{"compound": "amorphous Si₃N₄ with surface densities of 4.3 NH₂ and 4.3 NH per nm²", "system": "1-octanethiol adsorbed, in-plane cell area 2.33 nm²", "method": "r2SCAN+rVV10", "remark": "one patch of a glass that a learned potential made; the slab has a lower form", "nearest-neighbor distance from the molecule's H to surface N [angstrom]": 2.00, "nearest-neighbor distance from the molecule's S to surface H [angstrom]": 2.45, "net molecular charge in the adsorbed state (Bader partitioning) [e]": -0.05}